Simulation summary

With HSE06, we obtain for an oxygen vacancy in a TiN(001)/a-Al2O3/TiN(001) electrode stack (site in the amorphous Al2O3 film with 3 Al bonds, 6.8 Å from the electrode's outermost plane at interface 2, 8.6×10¹³ cm⁻²) (remark: one site in one model) a charge state at the electrode's Fermi level of 0.00 e, a number of Bader electrons that the electrode gains from the defect of 0.00 and a shortest distance across the vacancy, Al-Al of 2.50 Å.

With ωB97M-V//r²SCAN+rVV10, we obtain for the W(CO)6/Si(100) adsorption system, bare p(2×2) substrate with buckled dimers (coverage 0.85 × 10¹⁴ cm⁻², molecular state) (remark: the same calculation in r2SCAN+rVV10 missed its lab check; at best metastable, as a reacted form is lower in r2SCAN+rVV10) an adsorption energy (negative if bound) of -0.85 eV.

With PBEsol at r²SCAN's lattice, we obtain for Ti on the Si site paired with an interstitial N atom in 4H-SiC (4H host, defect with charge -1 and Cs point-group symmetry) a bond length N-C (at the defect) of 1.377 Å.

With LDA on r²SCAN+rVV10 geometries, we obtain for a freestanding (001)-oriented Hf0.5Zr0.5O2 thin film 6 cation layers thick, cut from the ferroelectric orthorhombic Pca2_1 phase (polar axis c, Hf and Zr in alternate planes, with 2 × (O replaced by NH) on each face per 26 Å² cell, faces named by its polarization as cut) (remark: not checked against measurements; the film left that phase as it relaxed, and what it became depends on the search) an excess energy per surface area (mean of both faces, relative to the crystal and free NH3 and H2O at 0 K) of 2.848 J/m² and an energy relative to the bulk monoclinic (P21/c) phase and free NH3 and H2O at 0 K of 827.2 meV per cation.

With TASK on r²SCAN+rVV10 geometries, we obtain for a short-circuited RuAl/BaTiO3/RuAl (001) heterostructure with Ru-terminated RuAl and with BaTiO3 in the tetragonal P4mm phase (16 cation planes thick, ending in TiO2 below and BaO above, CsCl-type RuAl strained to fit the film, abrupt single-domain model) (remark: not checked against measurements; the electrode is strained by up to 5.9%; carriers spilled into the film in r2SCAN+rVV10, so barriers and fields reflect a pinned band edge, not the interface; such voltages were far off in lab checks, mostly with the wrong sign) a built-in voltage (top electron barrier minus bottom, at zero displacement field) of -0.57 V.

Calculations on loss of a C atom from CNH* to the Mo(321) surface, leaving NH* + C* with harmonic transition-state theory on r²SCAN+rVV10//rev-vdW-DF2 (remark: the same calculation in rev-vdW-DF2 missed its lab check on barriers) yield a log10 of the forward rate constant in s⁻¹ (200 °C) of 4.9, a log10 of the forward rate constant in s⁻¹ (300 °C) of 6.3, a log10 of the forward rate constant in s⁻¹ (400 °C) of 7.3 and a log10 of the backward rate constant in s⁻¹ (300 °C, per site at unit coverages) of -1.6.

Calculations on the reaction 2 NiCp(NO)(g) + SiCl4(g) + 8 H2(g) → Ni2Si(s) + 2 CpH(g) + 4 HCl(g) + 2 NH3(g) + 2 H2O(g) with ωB97M(2) with measured sublimation enthalpies and rev-vdW-DF2's formation energy of the solid (remark: the same calculation in ωB97M-V missed its lab check) yield a reaction enthalpy at 298 K of -4.02 eV.

Calculations on a shorted parallel-plate capacitor made of (0001)-oriented WZ Al0.67Sc0.33N and (001)-oriented, aluminum-terminated RhAl electrodes (8-cation-layer monodomain film, minority cations ordered in zigzag chains, sharp interfaces, CsCl-structure RhAl electrodes strained to the film lattice) with spin-polarized r²SCAN+rVV10 on geometries relaxed without spin (remark: the same calculation in r2SCAN+rVV10 missed its lab check; the electrode is strained by up to 5.3%; includes any change in the interface's bonding) yield a change in the electron barrier on polarization switching (pointing away from the electrode minus toward it) of -1.08 eV.